Task: estimate the PBE+D3(BJ) result for a 2D form of rhombohedral MoS2 (5-layer slab).
Answer: electron effective mass m* 0.74 m₀

Task: estimate the GGA-PBE result for a L12 FeNi3(111) slab (Pm-3m, cubic) (t_film = 4.1 Å) (remark: doubtful).
Answer: mean density of states in a window of roughly ±0.2 eV centred on E_F 1.242 states/eV per atom